## GeSi7 in P-43m, #215
r2SCAN meta-GGA results
magnetization M: 0.00 μB per atom

## CaRuO4 in Pbcn
r²SCAN+rVV10 results
magnetization M: 0.00 μB per atom